Calculated properties

zinc-blende AlAs in F-43m, Be on Al's site next to Si on Al's site, charge 0, atom: Si with 4 As at 2.38 to 2.41 Å, part of the defect | DFT (r2SCAN) | ground-state Bader charge of Si: 1.20 e
nitrogen-doped t-Hf₀.₅Zr₀.₅O₂ (P42/nmc), anion-site dopant fraction 3.12%, compensating oxygen-vacancy fraction 1.56% of O sites, clamped to the polar phase's (111) plane at +2% biaxial strain, in its own lowest orientation, one quasi-random Hf16Zr16O61N2 cell | HSE06 on r2SCAN+rVV10 geometries (remark: not checked against measurements; the tetragonal cell is distorted, and is tetragonal only on average) | theoretical E_gap (counting any defect levels): 5.20 eV
PtAl₂ in Fm-3m, fluorite-type structure, under a constant hydrostatic pressure of 8 GPa | DFT (PBEsol) | lattice constant a: 5.796 Å [measured: PtAl2 (fluorite, Fm-3m) at ambient pressure: a = 5.91 Å (298 K)]
Al in Fm-3m, Co-O pair (Co on Al's site and interstitial O), 108-site supercell | PBEsol on rescaled r2SCAN geometries (remark: not checked against measurements; too high if the lone guest has a lower state with a moment; may not be converged with the k-mesh; only an order of magnitude, with no vibrational entropy) | log₁₀ K_pair at 100 °C (dilute-limit equilibrium ratio of pair concentration to the product of isolated-solute concentrations, all per host atom): 1.7 | log₁₀ K_pair at 400 °C (dilute-limit equilibrium ratio of pair concentration to the product of isolated-solute concentrations, all per host atom): 1.5
Co/Si-terminated CoSi₂(110) with one Si atom in the outermost plane replaced by Ni, Ni relaxes off the site | rev-vdW-DF2 (remark: metastable, as the impurity lies lower away from the site) | height h of Ni above the top atoms of the bare surface: -1.88 Å | Ni displacement from the ideal lattice site: 2.26 Å | nearest-neighbor Ni–Si distance: 2.38 Å | nearest-neighbor Ni–Co distance: 2.56 Å | partial charge on Ni from Bader analysis: -0.19 e | Δr_max (host atoms): 0.27 Å
gaseous SiF2(OSiMe3), name: difluoro(trimethylsiloxo)silicon | binary-encounter-Bethe (BEB) theory on G0W0 levels//ωB97X-D3(BJ) (remark: not checked against measurements) | total electron-impact ionization cross section at 70 eV: 18.3 Å² | total electron-impact ionization cross section at 100 eV: 18.2 Å² | total electron-impact ionization cross section at 200 eV: 14.9 Å² | total electron-impact ionization cross section at 500 eV: 8.97 Å² | total electron-impact ionization cross section at 1000 eV: 5.50 Å²
gaseous CoCp(CO)(CNMe), name: carbonyl(cyclopentadienyl)(methyl isocyanide)cobalt | ωB97M-V//ωB97X-D3(BJ) (remark: spin-contaminated) | Co 3d contribution to the orbital occupied by the extra electron at the optimized anion geometry: 66 % | C 2p contribution to the orbital occupied by the extra electron at the optimized anion geometry: 19 % | C 2s contribution to the orbital occupied by the extra electron at the optimized anion geometry: 10 % | root-mean-square radius of the excess electron's orbital at the optimized anion geometry: 1.5 Å
β-Si₃N₄, Hf at the Si position neighboring B at the Si position, in its lowest form at each charge | DD-r2SCAN (remark: not checked against measurements) | minimum eigenvalue of the elastic dipole tensor P(q = -1), electron chemical potential at the VBM (positive for a defect that expands the host): 0.5 eV | intermediate principal value of the force dipole tensor (elastic dipole, positive for dilation of the crystal) in the -1 charge state, E_F at the valence band top: 12.0 eV | largest principal value of the elastic dipole tensor in charge state -1 with the Fermi level at the VBM (positive for lattice expansion): 13.0 eV
Ge(110):H, one H on each top Ge atom, after substituting Br for 6.6 H per nm², reaction H(surface) + 1/2 Br2(g) → Br(surface) + 1/2 H2(g), 1.36 nm² cell | HSE06//r2SCAN+rVV10 (remark: r2SCAN+rVV10 missed its lab check on metals) | mean reaction energy between zero coverage and this coverage: -0.99 eV
CH3CH(CH2)CH3 adsorbed on Al-terminated θ-CuAl2(001) precovered with 8.2 N per nm², 1.46 nm² cell | rev-vdW-DF2 (remark: this method missed its lab check on clean surfaces; the surface itself rearranges; the layer rearranges into a higher form than its reference, and a lower one may exist; the layer has a lower arrangement that the search missed; the search may have missed a lower arrangement of the layer; may include a further rebuilding of the surface) | reaction energy of formation from gaseous CH₄ and gaseous H₂: 1.89 eV | adsorption energy relative to that on the clean surface (positive = destabilized): -0.08 eV
In-Ga-O in the amorphous phase (In:Ga at. ratio 1:1), O atom (bonded to 2 In and 1 Ga at 1.87 to 2.12 Å), defect-free, quenched sample 5 | LAK on r2SCAN geometries (remark: such values missed their lab check; a learned potential made the glass) | electric quadrupole coupling constant C_Q of the O-17 nucleus: 5.73 MHz
Ga-Zn-O in the amorphous phase (Ga:Zn at. ratio 5:1), O atom (bonded to 3 Ga; 2.97 Å from the defect) at an O vacancy (charge +2; the missing O was bonded to 3 Ga; nearest metals Ga at 2.3 Å, Ga at 2.3 Å, Ga at 2.9 Å, Ga at 3.0 Å and Zn at 3.3 Å) | LAK on r2SCAN geometries (remark: such values missed their lab check; a learned potential made the glass; includes a lasting rearrangement of the glass; the sign means little, as η is near 1) | electric quadrupole coupling constant C_Q of the O-17 nucleus: -4.31 MHz